{"formula": "Bi5Ti2O12", "sg": "C2/m", "xc": "r²SCAN", "volume [Å^3/atom]": 14.1}
{"formula": "Ca3LaSi8", "sg": "P-4m2", "xc": "r²SCAN", "enthalpy of formation [eV per atom]": -0.49}